With revPBE0, we obtain for a neutral H interstitial defect (H_i) in tetragonal Tl2HgSiTe4 [#121] (cell size N_atoms = 32) a calculated maximum gap around the Fermi energy of 1.100 eV, a calculated occupied-unoccupied gap of 1.100 eV, a total spin moment per cell of 1 μ_B and a largest on-site spin moment of 0.348 μ_B.
With r²SCAN, we obtain for orthorhombic FeCo4Pt5 [#47] a unit cell dimension a of 2.692 Å, a lattice parameter b of 3.719 Å, a length of lattice vector c of 13.46 Å, a ρ of 15.61 g/cm^3, a mean distance to the closest neighbouring atom of 2.650 Å and a smallest interatomic separation of 2.629 Å.
With r²SCAN, we obtain for the (1 0 0) facet of tetragonal Gd2Au2Sn [#127] (slab thickness = 3.9 Å) a workfunction of 3.8 eV.
With r²SCAN, we obtain for Mn on the Co site (Mn_Co) in rhombohedral AuCoS2 [#166] (1 out of 7) a total spin moment per cell of 3.999 μ_B and a largest on-site spin moment of 3.653 μ_B.
Calculations on A15 V3Pd [#223] with r²SCAN yield a unit cell dimension a of 4.781 Å. Experimentally, it has a = 4.816 Å (Cr3Si type).
With LDA, we obtain for Ga substituting for Sn (next to 4 Si) in Sn3Ge3Si2 [Pmm2] (1 in 12) a calculated occupied-unoccupied gap of 0.000 eV.
With HSE06, we obtain for W on the Nb site (W_Nb) in rhombohedral Cr2TaNbC4 [#166] (1 out of 4) (remark: doubtful: the cells may differ in a second way, such as a distortion that only some of them made, so their differences needn't come from the stated change) a total spin moment per cell of 20.83 μ_B.
With r²SCAN, we obtain for cubic Na3GaH6 [#225] an E_form of -0.1 eV per atom.
With PBEsol, we obtain for the (110) surface of HfAg4Zn5 [P4/mmm] (8.7 Å film) a surface energy of 1.3 J m⁻².
Calculations on orthorhombic Cs2AcYTe4 [#44] with MACE-MPA-0 (machine-learned potential) yield an E_form of -1.5 eV per atom.
Calculations on rhombohedral CoAlF6 [#148] with PBEsol yield a density of electronic states g(E) within roughly 0.4 eV on either side of the Fermi level of 0.478 states/eV per atom, a spin polarization near EF of -99.55 % and a largest on-site spin moment of 3.105 μ_B.
With LDA, we obtain for a sheet of WMo2S6 [Cm] (1 layer) a calculated minimum direct band gap of 1.556 eV.